* single interstitial Pd atom in a-W2N, relaxed from the largest voids, site-averaged: PBEsol on r2SCAN geometries (remark: not checked against measurements; a learned potential made the glass) solution energy (against bulk Pd) 0.11 eV
* amorphous fluorinated silicon oxide (SiOF) with 7 at.% fluorine (simulation cell Si36F8O68), one Cl2 molecule, most stable site in a single supercell, center 3.38 Å from the nearest unperturbed host atom, shortest guest–host distance d(Cl–F) = 2.82 Å: r2SCAN+rVV10 (remark: not checked against measurements; the glass is a bond-switching model) solution energy (from the free gas, negative if bound) -0.54 eV, zero-point correction to the solution energy 0.02 eV
* Ag (metallic silver) in Fm-3m, O interstitial, minimum-energy position, CN = 6 (O–Ag), via dissociation of H2O into dissolved O and free H2: RPBE on rescaled r2SCAN geometries (remark: the same calculation in r2SCAN missed its lab check on heats of solution) solution energy (without zero-point energy) 2.86 eV, solution energy (with zero-point energy from r2SCAN) 2.63 eV
* organosilicate glass (SiCOH) with CH3/Si = 1/3 (Si30C10O55H30 model), one H2O molecule, most stable site in a single supercell, center 2.73 Å from the nearest unperturbed host atom, shortest guest–host distance d(H–O) = 2.15 Å: r2SCAN on r2SCAN+rVV10 geometries (remark: not checked against measurements; the glass is a bond-switching model) solution energy (from the free gas, negative if bound) -0.39 eV
* single Co interstitial in borosilicate glass containing four B per 15 Si atoms, charge state q = 0, lowest-energy site per supercell, averaged over supercells: r2SCAN+rVV10 on r2SCAN geometries (remark: not checked against measurements; the glass is a bond-switching model) solution energy (against bulk Co) 3.50 eV, solution energy (against a free Co atom) -1.39 eV
* NiSi in Pnma, Au on Si's site, rich limits set by the pure elements or spontaneous vacancies, ignoring other compounds: r2SCAN (remark: not checked against measurements) solution energy (Ni-rich, Au from bulk Au) 0.66 eV, solution energy (Si-rich, Au from bulk Au) 1.60 eV
* single interstitial Mo atom in a-Al2O3, charge state q = 0, lowest-energy site per supercell, averaged over supercells: DD-PBE0 on r2SCAN geometries (remark: not checked against measurements; a learned potential made the glass) solution energy (against a free Mo atom) -0.56 eV
* TiSi2 (titanium disilicide) in Fddd, substitutional Li impurity at the Ti site: RPBE on r2SCAN geometries (remark: not checked against measurements) solution energy (against bulk Li and bulk Ti) 2.58 eV
* Ni2Al3 in P-3m1, H trapped at a vacancy of Ni, H next to 2 Al, including the vacancy's formation, H taken from H2 gas, removed Ni referred to the pure element: RPBE on rescaled r2SCAN geometries (remark: not checked against measurements) solution energy (without zero-point energy) 2.16 eV, solution energy (with zero-point energy from r2SCAN) 2.18 eV
* hydrogenated amorphous silicon carbon nitride (SiCN:H) with 39 at.% H (model composition Si36N22C28H54), one Kr atom, most stable site in a single supercell, center 2.82 Å from the nearest unperturbed host atom, shortest guest–host distance d(Kr–H) = 2.85 Å: PBE0-D3(BJ) on r2SCAN+rVV10 geometries (remark: not checked against measurements; the glass is a bond-switching model) solution energy (from the free gas, negative if bound) -0.32 eV
* single interstitial Ga atom in a-Si2N2O, charge state q = 0, lowest-energy site per supercell, averaged over supercells: PBEsol on r2SCAN geometries (remark: not checked against measurements; a learned potential made the glass; the guest binds to a flaw of the glass in some cells; an electronic state is unsure) solution energy (against bulk Ga) 1.48 eV, solution energy (against a free Ga atom) -1.59 eV
* amorphous SiOCN (hydrogen content 11 at.%, cell composition Si40O40N18C10H14), one HF molecule, most stable site in a single supercell, center 1.89 Å from the nearest unperturbed host atom, shortest guest–host distance d(H–O) = 1.56 Å: r2SCAN+rVV10 (remark: not checked against measurements; the glass is a bond-switching model; for the intact gas, which may also react with the glass) solution energy (from the free gas, negative if bound) -0.75 eV, zero-point correction to the solution energy 0.07 eV